Computed values

## Sr2PbSnO6 [P2_1/c]
MACE-MPA-0+D3(BJ) (machine-learned potential) results
volume: 14 Å³ per atom

## Hf3ZrS7Se [P3m1], P atom occupying a S lattice site (site 1 of 7), 1 in 28
DFT (LDA) results
remark: doubtful: it includes the strain energy of another functional's geometry
substitution energy: 2.6 eV

## Pt6Ag5 [C2/m]
DFT-HSE06 results
calculated energy band gap: 0.0 eV

## Ba3SrSn2O8 [Amm2]
DFT-HSE06 results
E_f: -2.5 eV per atom

## Ge5Si [R32]
DFT-HSE06 results
calculated largest energy gap near the Fermi level: 0.626 eV
calculated energy of the lowest unoccupied state relative to the highest occupied state: 0.626 eV

## (010) Ba2CaMoO6 surface [C2/m], 8.8 Å film
HSE12s+SOC results
VBM depth below vacuum: 6.4 eV

## Cu2CdGeSe4 [Pmn21], (110) surface, 10.4 Å film
r2SCAN+rVV10 results
E_surf: 0.4 J/m2

## Co3Pt3Ni2 [Immm], (100) surface, 3.6 Å film
DFT-r2SCAN results
calculated energy band gap: 0.0 eV

## PdNi3 [P4/mmm], (110) surface, 5.5 Å film
BLYP+SOC results
electronic density of states near the Fermi level (within about 0.2 eV): 1.618 states/eV per atom
largest local spin magnetic moment μ_spin: 0.757 μ_B
maximum absolute local orbital moment: 0.095 μ_B

## Mg4Zn3CdS8 [P1]
DFT-r2SCAN results
volume: 22 Å³ per atom

## (11-20) Sr2Ag6Sn surface [P-3m1], 11.9 Å film
DFT-r2SCAN results
⟨dNN⟩: 2.887 Å
film thickness measured between the outermost atomic centers: 11.62 Å
shortest interatomic distance: 2.727 Å

## GaNbO4 [Pnc2]
DFT (LDA) results
remark: doubtful: it includes the strain energy of another functional's geometry
E_f: -2.7 eV per atom